Calculated properties

Crystal  Space group  System  Functional  Result
TiSiO4  Cmmm  -0.8% biaxial strain in the (010) plane  DFT-PBE  maximum first-shell bond length around oxygen 2.021 Å; strain perpendicular to the (010) plane 0.147 %
SnWO5  Pmn21  -1% biaxial strain in the (001) plane  DFT-PBE  maximum first-shell bond length around oxygen 2.103 Å; strain perpendicular to the (001) plane 1.106 %